DFT results

At the DFT (r2SCAN) level, NbMnFeSi [F-43m] shows a heat of formation of -0.27 eV per atom.
According to DFT (r2SCAN), YRhAu2 [I-4m2] has a cell volume per atom of 18.3 Å³ per atom.
According to r2SCAN shifted to the HSE06 gap, BaAl4As2O12 [I4/m] has a direct absorption edge (α = 1 μm⁻¹) of 6.41 eV, a calculated absorption threshold measured from the band-gap energy of 0.49 eV, a direct absorption edge (α = 10 μm⁻¹) of 6.87 eV, a coefficient of direct absorption for 589 nm light of 0.00 per μm and an ideal solar cell efficiency for a 0.5 μm thick absorber with direct absorption only of 0.0 %.
According to DFT (r2SCAN), Zr3TiBi2 [Immm] has a principal EFG component Vzz at the Ti site of -4.67 ×10²¹ V/m², a (Vxx − Vyy)/Vzz at the Ti site of 0.04, an unsigned quadrupole coupling constant (QCC) of Ti of 27.9 MHz, a highest Ti NQR frequency of 5.97 MHz, a principal EFG component Vzz at the Bi site of 0.52 ×10²¹ V/m² and a (Vxx − Vyy)/Vzz at the Bi site of 0.65.